reaction Mo(PhEt)2(g) + 8 HCOOH(g) → Mo(s) + PhEt(g) + 16 CO(g) + 13 H2(g), PhEt: ethylbenzene by CCSD(T) with measured sublimation enthalpies → enthalpy of reaction at 298 K 10.88 eV
reaction W(C6H6)2(g) + 12 O3(g) → W(s) + C6H6(g) + 6 CO2(g) + 3 H2(g) + 12 O2(g) by ωB97M-V with measured sublimation enthalpies (remark: this method missed its lab check) → enthalpy of reaction at 298 K -50.26 eV